DFT results

HSE gives Ti₂Nb₂VFe (C2/m) a theoretical VBM–CBM gap of 0.00 eV.

DD-r²SCANH predicts that Ba₂CaO₃ (Immm) (at the lattice parameters of Ba₂SrO₃) has a theoretical VBM–CBM gap of 4.47 eV.

HSE gives Ga4Al3PAs6 (R3m) (on the lattice of In4Al3PAs6) a theoretical VBM–CBM gap of 0.87 eV.

DD-RSH-CAM gives 2H delafossite copper aluminum dioxide ((112̄0) in-plane biaxial strain of -1%) a theoretical VBM–CBM gap of 4.37 eV.